DFT results

formula & space group & case & theory & remark & result \\
\hline
ordered Zr0.25Ti0.75O2 & #3 & - & DFT-PBEsol & - & volume 10.7 Å³/atom \\
cubic SrZrO3 & - & at a pressure of 7.5 GPa & PBE0@PBE & - & computed smallest direct gap 6.292 eV \\
Pb3Zn2S3Se2 & #8 & - & DFT-r2SCAN & - & mean distance from the Pb site to its 4 nearest neighbours 2.967 Å \\
PbSi4CGe4 & #44 & - & DFT-PBE & - & density of states within about 0.2 eV of the Fermi level 0.141 states/eV per atom \\
Ta2NbMoSe8 & #156 & - & PBE+D3(BJ) & - & volume 20.9 Å³/atom \\
Ba3SeTe2 & #187 & keeping the Pb3SeTe2 lattice & HSE03 & - & computed band gap 1.82 eV \\
InGaN2 & Cm & +3.6% shear strain between [100] and [010] & DFT-PBEsol & - & hole mass (harmonic mean over directions) 0.152 m_e; energy relative to the unstrained cell 3.613 meV/atom; shear stress 2.413 GPa \\
tausonite (SrTiO3) & - & ε_biax = +1.6% in the (110) plane & DFT-PBEsol & - & energy relative to the unstrained cell 6.518 meV/atom; mean in-plane stress, positive in tension 5.665 GPa \\
Sn2PbSi5 & #35 & keeping the Sn2GeSi5 lattice & DFT (LDA) & - & computed band gap 0.00 eV \\
TaOsHgZn & #99 & at a pressure of 8 GPa & DFT-PBEsol & - & density of states within about 0.2 eV of the Fermi level 0.502 states/eV per atom; mean Fermi velocity 4.495 10⁵ m/s \\
SnSSe & - & 2D sheet, in-plane uniaxial ε = +2.25%, ⊥ shortest lattice translation, other dimensions kept constant & HSE06@PBE & - & computed smallest direct gap 1.636 eV \\
Ba3SnTi2O9 & P4/mmm & at 16 GPa & AM05 & - & mean electron mass 0.59 m_e \\
ScTaO4 & Pnc2 & +1.6% uniaxial strain along [001], other dimensions held & DFT-PBEsol & without LO-TO splitting & top optical phonon 829 cm-1 \\
LaYTa2O8 & #5 & ε_biax = -2.4% in the (100) plane & HSE06@PBE & - & computed smallest direct gap 5.940 eV \\
calcite-type FeBO3 & R-3c & spins ferromagnetic & DFT-PBEsol & - & energy of formation -1.81 eV/atom \\
cubic CsPbBr3 & - & - & PBE+D3 & - & lowest optical phonon at the zone centre (negative if imaginary) 33.06 cm⁻¹ \\